First-principles data

With SevenNet-0 (machine-learned potential), we obtain for the (100) facet of In2Al2S5O in C2 (4.5 Å film) a γ_surf of 0.42 J/m².